Computed values

1. wurtzite AlN in P63mc, Ti on Al's site, neutral, 1 unpaired electron: HSE06 hybrid DFT on-site force constant of Ti (softest direction) 13.8 eV/Å², on-site force constant of Ti (intermediate direction) 14.2 eV/Å², on-site force constant of Ti (stiffest direction) 26.6 eV/Å²